Q: What does r²SCAN give for Cd substituting for Zn in ZnSe?
A: The Bader charge of the Cd atom (defect charge 0) is 0.79 e.